According to r2SCAN with the RPA's correction, V_{Fe} (q = 0) in FeCoAl2 in I4/mmm has an energy of a vacancy of Fe with the RPA's correction of 0.11 eV.